HSE06+D3(BJ) predicts that an O vacancy near the interface of amorphous HfO2 on monolayer WSe2 (2.0 Å from interface 1 on the amorphous HfO2 side) (remark: one site in one model; a metastable level; this method missed its lab check) has a trap level E_t(+1/0) measured from E_V of the WSe2 monolayer of 1.61 eV.